Calculated properties

crystal & symmetry & method & m$_{h}$* (ab plane) [m₀] & hole effective mass along [001] [m₀] \\
\hline
Bi2NiPtO6 & R3 & r²SCAN+U & 2.0 & 7.1 \\
FeScTeO6 & P42nm & r²SCAN+U & 1.9 & 2.2 \\